- gas-phase silylation Hf(N(CH3)2)3Cp + Si2H6 → Hf(N(CH3)2)2(SiH3)Cp + SiH3N(CH3)2: PBE0-D3(BJ)//ωB97X-D3(BJ) (remark: not checked against measurements) enthalpy of the singlet transition state relative to the separated reactants at 298 K 70.5 kJ mol⁻¹
- TiHI₃ + SiH₄ → TiH₂I₂ + SiH₃I (gas-phase ligand exchange): PW6B95-D3(BJ)//ωB97X-D3(BJ) (remark: not checked against measurements; the saddle lies below the separated products) enthalpy of the singlet transition state relative to the separated reactants at 298 K 57.9 kJ mol⁻¹
- gas-phase silylation reaction MoOCl₃ + SiH₂Cl₂ → MoO(SiHCl₂)Cl₂ + HCl: CCSD(T)//ωB97X-D3(BJ) (remark: not checked against measurements; its basis overbinds saddles with such heavy atoms, so the barrier is probably too low) activation enthalpy ΔH‡ at 298 K for the doublet pathway from isolated reactants 109.0 kJ mol⁻¹
- reaction of GeH₄ with PH₃ to form GeH₃PH₂ and H₂ in the gas phase: ωB97M-V//ωB97X-D3(BJ) (remark: this method missed its lab check on activation energies) enthalpy of the singlet transition state relative to the separated reactants at 298 K 258.6 kJ mol⁻¹
- the gas-phase protolysis MoO2(NH2)Br + NH3 → MoO2(NH2)2 + HBr: PW6B95-D3(BJ)//ωB97X-D3(BJ) (remark: the same calculation in ωB97M-V missed its lab check on activation energies; the saddle lies below the separated products) enthalpy of the singlet transition state relative to the separated reactants at 298 K 57.8 kJ mol⁻¹
- the gas-phase silylation Ti(CH3)Cl3 + SiHCl3 → Ti(SiCl3)Cl3 + CH4: CCSD(T)//ωB97X-D3(BJ) (remark: not checked against measurements; its basis overbinds saddles with such heavy atoms, so the barrier is probably too low) enthalpy of the singlet transition state relative to the separated reactants at 298 K 117.9 kJ mol⁻¹
- IrH₃F₃ + AlH₃ → IrH₄F₂ + AlH₂F (gas-phase ligand exchange): CCSD(T)//ωB97X-D3(BJ) (remark: not checked against measurements; the saddle lies below the separated products; a species has a lower, rearranged form; strong spin-orbit coupling is left out; a species is a high-lying quartet, not what would really form; its basis overbinds saddles with such heavy atoms, so the barrier is probably too low) enthalpy change from separated reactants to the quartet-path TS at 298 K -263.5 kJ mol⁻¹
- the gas-phase protolysis ZrCl2I2 + HI → ZrClI3 + HCl: ωB97M-V//ωB97X-D3(BJ) (remark: this method missed its lab check on activation energies) enthalpy of the singlet transition state relative to the separated reactants at 298 K 41.3 kJ mol⁻¹